H-terminated Si(111) (one H per top-layer Si atom), F atom (bonded to Si of the surface; one of 2 alike) of reacted ClF3 (split into ClF (with no bond to the surface) and 2 × F (on Si)), coverage 0.87 per nm² by HSE06 ΔSCF on r2SCAN+rVV10 geometries (remark: other products may be lower) → F 1s BE (vs. E_vac of the adsorbate-free surface, one-point calibration to experiment) 690.01 eV
a-SiO₂ with OH coverage of 4.1 nm⁻², F atom (in a molecule with no bond to the surface; bonded to C; one of 6 alike) of intact adsorbed hexafluoroacetylacetone (enol), coverage 0.69 per nm² by HSE06 ΔSCF on r2SCAN+rVV10 geometries (remark: its lab check passed, but had no case like this; one small patch, and a learned potential made the glass; the surface is metastable, as it has a lower form) → F 1s BE (vs. E_vac of the adsorbate-free surface, one-point calibration to experiment) 693.98 eV
amorphous HfO2 with 6.7 OH per nm², F atom (bonded to Mo; one of 5 alike) of intact adsorbed MoF6, coverage 0.84 per nm² by HSE06 ΔSCF on r2SCAN+rVV10 geometries (remark: its lab check passed, but had no case like this; one small patch, and a learned potential made the glass; partly dissociated, with a bond stretched by over 18%; a bond of the surface opens) → F 1s BE (vs. E_vac of the adsorbate-free surface, one-point calibration to experiment) 689.40 eV
Ru(0001) surface with a 1/4 ML p(2×2) oxygen adlayer in hcp hollow sites, F atom (bonded to B, and to Ru of the surface) of intact adsorbed BF3, coverage 0.99 per nm² by PBEsol ΔSCF on r2SCAN+rVV10 geometries (remark: its lab check passed, but had no case like this) → Fermi-referenced F 1s XPS binding energy calibrated to a single measured peak 684.88 eV
hydroxylated α-Al₂O₃ (0001) facet with bridge-bonded OH at a surface concentration of 15.3/nm², F atom (in C5HF6O2, which has no bond to the surface; bonded to C; one of 6 alike) of reacted hexafluoroacetylacetone (enol) (split into C5HF6O2 (with no bond to the surface) and H (on O)), coverage 0.73 per nm² by HSE06 ΔSCF on r2SCAN+rVV10 geometries (remark: its lab check passed, but had no case like this; other products may be lower) → F 1s BE (vs. E_vac of the adsorbate-free surface, one-point calibration to experiment) 692.56 eV
TiN(111), with a full layer of O in the places of the next N, and H on one O in three, F atom (bonded to Ti of the surface) of reacted ClF3 (split into Cl (on Ti), 2 × F (on Ti) and HF (with H from the slab, with no bond to the surface)), coverage 1.08 per nm² by RPBE ΔSCF on r2SCAN+rVV10 geometries (remark: its lab check passed, but had no case like this; an idealized termination; other products may be lower) → Fermi-referenced F 1s XPS binding energy calibrated to a single measured peak 683.77 eV
gaseous hexafluorobutadiene (C4F6), F atom (bonded to C; F-C 1.31 Å; one of 4 alike), isolated molecule by PBEsol ΔSCF on r2SCAN+rVV10 geometries → F 1s CEBE (vs. vacuum, calibrated to one measured line) 694.74 eV, F 1s BE shift (reference: F attached to H in HF vapor) 0.43 eV
p(2×1)-O/Mo(110) (0.5 ML, threefold hollow), F atom (bonded to 3 Mo of the surface) of reacted SF6 (split into F3S (on O) and 3 × F (on Mo)), coverage 0.89 per nm² by r2SCAN ΔSCF on r2SCAN+rVV10 geometries (remark: its lab check passed, but had no case like this; other products may be lower) → Fermi-referenced F 1s XPS binding energy calibrated to a single measured peak 684.52 eV
NH₂- and NH-covered beta-phase Si₃N₄(0001) (6.0 and 6.0 per nm², respectively), F atom (in F2Si; bonded to Si; one of 2 alike) of reacted SiF2 (turned into F2H2NSi (with NH2 from the slab, on Si)), coverage 0.67 per nm² by r2SCAN ΔSCF on r2SCAN+rVV10 geometries (remark: its lab check passed, but had no case like this; other products may be lower) → F 1s BE (vs. E_vac of the adsorbate-free surface, one-point calibration to experiment) 690.21 eV
bare AlN(10-10), F atom (in F3Si; bonded to Si; one of 2 alike) of reacted SiF4 (split into F3Si (on Al and N) and F (on Al)), coverage 1.08 per nm² by r2SCAN ΔSCF on r2SCAN+rVV10 geometries (remark: its lab check passed, but had no case like this; other products may be lower) → F 1s BE (vs. E_vac of the adsorbate-free surface, one-point calibration to experiment) 692.14 eV
clean NiAl(110), F atom (bonded to Al of the surface; one of 2 alike) of reacted ClF3 (split into Cl (on Al and Ni) and 3 × F (on Al)), coverage 1.08 per nm² by RPBE ΔSCF on r2SCAN+rVV10 geometries (remark: its lab check passed, but had no case like this; other products may be lower) → Fermi-referenced F 1s XPS binding energy calibrated to a single measured peak 683.30 eV